tetragonal Ga4Rh (P-42_1c, #114), (1 0 1) face, 7.9 Å film; HSE06 (remark: doubtful: it includes the strain energy of another functional's geometry); surface energy 0.48 J/m2
cubic AuSnZr6 (Pm-3, #200), neutral tin-on-gold antisite defect, 32-atom cell, from the pure elements; HSE06 (remark: doubtful: it includes the strain energy of another functional's geometry); formation energy -0.08 eV
hexagonal Br2Mn (P6_3mc, #186), nanosheet, 3 layers; HSE06; largest spin moment on one atom 4.553 μB
tetragonal Ba2Ga4In3Sn (P-4m2, #115); HISS; density of states within about 0.4 eV of the Fermi level 0.274 states/eV per atom
trigonal Cs2H6Si (P-3m1, #164), (11-20) face, 11.5 Å film; PET-MAD-S 1.6 (machine-learned potential); surface energy 0.32 J/m2
orthorhombic Co5Ni5Y2 (Pmmm, #47), substitutional platinum impurity at the cobalt site (next to 3 Co and 5 Ni), 1 in 10; GGA-PBEsol; lattice constant a 3.956 Å; lattice constant b 4.823 Å; lattice constant c 8.387 Å; mean distance from the doped site to its 8 nearest neighbours 2.512 Å; change in volume per atom 1.810 %
tetragonal MgSc4Zr (P4/mmm, #123), (1 1 0) face, 11.3 Å film; HSE06; density of states within about 0.2 eV of the Fermi level 1.073 states/eV per atom
monoclinic CdMgSTe (Cm, #8); r²SCAN; density 4.260 g/cm³; mean distance to the nearest neighbour 2.566 Å; lattice constant a 14.44 Å; lattice constant b 4.354 Å; lattice constant c 7.476 Å; β of the conventional cell 100.6 °